Simulation summary

## RbNaCdCl4 [P21/m]
r²SCAN+rVV10 results
field gradient Vzz (Rb): -3.14 ×10²¹ V/m²
field gradient's asymmetry (Rb): 0.18
quadrupole coupling size (Rb): 10.1 MHz
highest NQR line (Rb): 5.10 MHz
field gradient Vzz (Na): -0.73 ×10²¹ V/m²
field gradient's asymmetry (Na): 0.27